Calculations on GdAu$_3$O$_6$ (#164) with HSE06 (remark: the magnetic order is undecided) yield a maximum local magnetic moment of 6.88 μB, a saturation magnetization of 0.56 T and a FM stabilisation energy against the most favourable competing order of 0.0 meV per magnetic atom. Calculations on Ag$_6$Zn$_2$Si (#189) with r²SCAN yield an E$_f$ of 0.0 eV per atom. With r²SCAN+rVV10, we obtain for Y3Se4 (C2/m) a volume per atom of 27 Å³ per atom. Calculations on the (110) surface of CuBe$_2$BSe$_4$ (#121) with r²SCAN+rVV10 yield a specific surface energy of 0.6 J m⁻². With r²SCAN+rVV10, we obtain for RbPrSe4 (P4/nbm) a strongest Raman mode frequency of 258 cm⁻¹, a dS/dΩ of the strongest Raman line with ω > 50 cm⁻¹ of 7147.8 10⁻⁹ per cm and steradian, a total Raman scattering efficiency above 50 cm⁻¹ (excluding LO modes) of 10542.4 10⁻⁹ per cm and steradian, a strongest-peak-to-total Raman area ratio A$_{peak}$/A$_{total}$ of 68 % and a maximum zone-center phonon frequency without the nonanalytic correction of 267 cm⁻¹. With HSE06, we obtain for ZrSe (P63/mmc) a theoretical band-gap energy of 0.0 eV. Calculations on Ta2CuC (R-3m) with r²SCAN yield a shear modulus of elasticity of 61 GPa and an E of 166 GPa. With PBEsol, we obtain for CaPd$_4$Te$_2$ (#136) a theoretical band-gap energy of 0.0 eV. Calculations on GeSb$_2$O$_5$ (#36) with r²SCAN+rVV10 with the gap of HSE06, with independent particles yield an extinction coefficient k of the film at 193 nm of 0.97 and a real part of the film's complex refractive index at 193 nm of 2.43. With r²SCAN+rVV10, we obtain for ZnIn$_2$SnN$_4$ (#31) a shear modulus of elasticity of 61 GPa and an E of 161 GPa. Calculations on CuAsTeSe (#14) with r²SCAN yield a shear modulus of elasticity of 13 GPa and an E of 33 GPa. Calculations on Rb$_3$K$_3$BaHfNb$_6$O$_{21}$ (#146) with r²SCAN yield an ε$_{inf}$ of 4.89, a lowest zone-centre optical mode frequency of 106 cm⁻¹, a highest zone-centre vibrational frequency including the LO shift of 844 cm⁻¹ and an average polar-mode frequency ⟨ω⟩ of 202 cm⁻¹. With r²SCAN, we obtain for indium monosulfide (InS) (#61) a r2SCAN high-frequency relative permittivity of 8.16. With r²SCAN, we obtain for the (010) surface of Cu3Si (Pmmn) a specific surface energy of 1.3 J m⁻². Calculations on SnMo$_2$O$_8$ (#14) with vdW-DF3-opt2 yield a volume per atom of 12 Å³ per atom. When BN (cubic, F-43m) is measured, the shear modulus is 409 GPa (isotropic average). When BN (phase not stated) is measured, the Young's modulus is 83 GPa (ceramic, hot pressed, about 5% porosity). With r²SCAN, we obtain for BN (P63mc) a shear modulus of elasticity of 73 GPa and an E of 193 GPa.